Calculated properties

Crystal	Space group	Functional	Density [g/cm³]	Cohesive energy [eV/atom]
NaHgAs	Cmcm	r2SCAN+rVV10	6.42	1.95